Computed values

Crystal, Space group, Theory, ΔHf [eV/atom]
monoclinic PtNi5Ge2Si4, "Pm, no. 6", MACE-MPA-0 (machine-learned potential), -0.36